Calculated properties

crystal & symmetry & method & mean atoms-in-molecules (AIM) basin volume for W [Å³] & mean atoms-in-molecules (AIM) basin volume for Ga [Å³] \\
\hline
GaW3 & Pm-3n & r2SCAN & 16.2 & 12.7 \\